Calculated properties

a single lanthanum atom adsorbed on the silicon-terminated (101) face of LaSi2 in the ThSi2 structure (top atoms shifted to the lowest form found in the cut's own cell) was studied in DFT-r2SCAN (remark: not checked against measurements; its lowest form is La on Si's site plus Si adatom; uses lower magnetic states in which it wasn't relaxed; this form of the face wouldn't be stable in equilibrium), where its effective formation energy at 300 °C relative to the stoichiometric bulk crystal equals 1.14 eV.
Mo vacancy in MoSi2 (space group I4/mmm) was studied in DFT-r2SCAN (remark: this method missed its lab check on diffusion in compounds; uses lower magnetic states in which it wasn't relaxed; may not be converged with the cell's size), where its E_f,eff (300 °C, stoichiometric composition) equals 2.39 eV.